First-principles data

| crystal | case | theory | remark | result |
|---|---|---|---|---|
| HCOOH* dissociation to COOH* + H* on CH<sub>2</sub>CHCH<sub>2</sub>/Rh(111) with 3.0 CH<sub>2</sub>CHCH<sub>2</sub> species/nm² | A = 1.01 nm² | r2SCAN+rVV10//rev-vdW-DF2 | the same calculation in rev-vdW-DF2 missed its lab check on clean surfaces' barriers; the slab's lower magnetic state isn't used | activation barrier from the adsorbed reactant 0.27 eV |
| decomposition of surface-bound Ni(CH<sub>2</sub>CHCH<sub>2</sub>)<sub>2</sub> to surface-bound Ni(CH<sub>2</sub>CHCH<sub>2</sub>) and CH<sub>2</sub>CHCH<sub>2</sub> on aluminum-terminated NiAl(100) | - | rev-vdW-DF2 | this method missed its lab check; the top lies below the separated reactants or products | activation barrier from the adsorbed reactant -0.02 eV; energy of the transition state relative to the gas-phase reactant -3.72 eV |
| loss of H from Ir(acac)(CO)<sub>2</sub>* to give Ir(CH<sub>3</sub>C(O)CC(CH<sub>3</sub>)O)(CO)<sub>2</sub>* and H* on Ir(211) precovered by Si at 2.2 per nm² | 1.82 nm² cell, acac: acetylacetonate | rev-vdW-DF2 | this method missed its lab check on clean surfaces' barriers | activation barrier from the adsorbed reactant 0.70 eV; energy of the transition state relative to the gas-phase reactant -2.68 eV |